Computed values

At the PBEsol level, Pd substituting for In (PdIn) in bixbyite In₂O₃ (In(S₆) site, q = +1) shows a distance from Pd to O (the 6 nearest O) of 2.03 Å and a stretching force constant between Pd and O (the 6 nearest O) of 7.8 eV/Å².